Simulation summary

Q: What does PET-OMAD-S (machine-learned potential) give for BaCuSF [P4/nmm]?
A: The mean atomic volume is 18.4 Å^3/atom.

Task: estimate the PBE0@PBE result for chalcopyrite-type LiPN$_{2}$.
Answer: theoretical band gap E$_{g}$ 5.81 eV